Calculated properties

Formula  System  Method  Remark  Difference in gas-referenced transition-state energy between the covered and clean surfaces (covered − clean) [eV]
HCHO* decomposition to CH₂* and O* on the (111) face of rhodium carrying 1.9 acetylacetonate groups per square nanometer  1.57 nm² cell, acac: acetylacetonate  optB88-vdW//rev-vdW-DF2  the same calculation in rev-vdW-DF2 missed its lab check on clean surfaces' barriers; the clean surface's cell may differ in width  -0.04
CH₃OH* → CH₃O* + H* on EtCp-precovered Mo(110) (2.3 EtCp/nm²)  in-plane cell area 1.75 nm²  RPBE//rev-vdW-DF2  it binds differently on the clean surface; the clean surface's cell may differ in width  0.78
adsorbed CH₃OH → adsorbed CH₃O + adsorbed H on Ru(101̄5) bearing 2.4 Me-amd ligands per nm²  1.69 nm² cell, Me-amd: N,N'-dimethylacetamidinate  optB88-vdW//rev-vdW-DF2  the same calculation in rev-vdW-DF2 missed its lab check on clean surfaces' barriers; the clean surface's cell may differ in width  0.47
reaction Ir(MeCp)(cod)* → Ir(cyclo[C(CH2)CHCHCHCH])(cod)* + H* on Ir(111) precovered with 5.0 O per nm²  1.61 nm² cell, cod: 1,5-cyclooctadiene  RPBE//rev-vdW-DF2  -  0.11